{"formula": "rhombohedral AlCo3NiTa", "sg": "R3m, #160", "xc": "GGA-PBEsol", "calculated energy gap [eV]": 0.00}
{"formula": "rhombohedral HfMoS6Ti", "sg": "R3, #146", "xc": "mBEEF", "total magnetic moment per atom [μ_B/atom]": 0.22}
{"formula": "hexagonal CuPt5", "sg": "P-62m, #189", "xc": "optB88-vdW", "enthalpy of formation [eV/atom]": 0.01}
{"formula": "trigonal Re2Se5Sn2Te3", "sg": "P3m1, #156", "xc": "r2SCAN+rVV10", "N(E) within ~0.4 eV of EF [states/eV per atom]": 0.531}